DFT results

α-Al2O3, La dopant on an Al site adjacent to a C dopant on an Al site, charge -2, spin 1/2, about C1 symmetry, nucleus: Al with 6 O at 1.78 to 2.05 Å, 2.8 Å from the atom with the most spin / HSE06 hybrid DFT (remark: the isotropic part lacks core polarization) / a_iso(²⁷Al): 35.6 MHz / ²⁷Al anisotropic hyperfine constant b (A∥ = a + 2b): 2.89 MHz
2H-AlN, Zr dopant on an Al site adjacent to a Ca dopant on an Al site, charge +1, spin 1/2, about C1 symmetry, nucleus: Al with 4 N at 1.86 to 1.94 Å, 1.94 Å from the atom with the most spin / r²SCAN on HSE06 geometries (remark: the isotropic part lacks core polarization) / a_iso(²⁷Al): -20.0 MHz / ²⁷Al anisotropic hyperfine constant b (A∥ = a + 2b): 0.66 MHz